Computed values

With HSE06, we obtain for CdMg3S3Se (R3m) an enthalpy of formation of -1.33 eV per atom. With HSE06, we obtain for I4K2Sr (C2/m) a conduction-band effective mass of 0.35 m_0. Calculations on F4H2Hg (C2/m) with HSE06+D3 yield a mean atomic volume of 11.9 Å³/atom. Calculations on Ag2Ba2Br5I (Cm) with HSE06 yield a theoretical energy band gap of 3.83 eV. Calculations on Mo2Nb (Cmmm) with r2SCAN yield a mean atomic volume of 16.3 Å³/atom. Calculations on Al3CuRu2 (P3m1) with PET-MAD-S 1.6 (machine-learned potential) yield a Hill-averaged shear modulus GH of 90.72 GPa, an isotropic Young's modulus in the Voigt–Reuss–Hill (VRH) scheme of 228.1 GPa, an elastic stiffness c11 of 289.6 GPa, an elastic stiffness c12 of 95.50 GPa, an elastic stiffness c13 of 81.24 GPa and an elastic stiffness c33 of 315.2 GPa. With PBEsol, we obtain for In3Ga3Sb2AsP3 (Cm) a mean atomic volume of 25.7 Å³/atom. Calculations on B7N4Sb3 (I-4m2) with optB88-vdW yield a N(E) within ~0.4 eV of EF of 0.199 states/eV per atom. Calculations on CaIrSn (P4/nmm) with PBEsol yield a N(E) within ~0.2 eV of EF of 0.487 states/eV per atom. With HSE06, we obtain for AlAs4Ga2In (Pmm2) ((100)-plane biaxial strain: +2.4%, cell clamped out of plane) a theoretical Eg^dir of 0.828 eV, a strain energy of 14.00 meV/atom and a mean in-plane stress (negative in compression) of 3.657 GPa. With DD-RSH-CAM+SOC, we obtain for Pb2SSeSn2Te2 (Pm) (remark: doubtful: the gap is so narrow that the bands may be crossed or inverted) a theoretical energy band gap of 0.10 eV. With DD-RSH-CAM, we obtain for 8H-carborundum (under 5 GPa) a theoretical Eg^dir of 4.124 eV. Experimentally, SiC (cubic, F-43m) at ambient pressure has a smallest direct gap of 6.0 eV (300 K).